First-principles data

1. BaPr2MnS5 [I4/mcm], (101) surface, ending in half a plane of S over S and Pr: r²SCAN (remark: 4f levels left out) calculated Eg(surface) 1.41 eV
2. W2SeS3 [Pm]: r2SCAN+rVV10 calculated minimum vertical band gap in the presence of SOC 1.44 eV